Calculated properties

Ba2MgO3 (P-3m1) by PBE0 => calculated lowest direct band-gap energy E_dir 4.452 eV
xenon(II) bromide (XeBr2) (I4/mmm) by rVV10 => calculated lowest direct band-gap energy E_dir 1.695 eV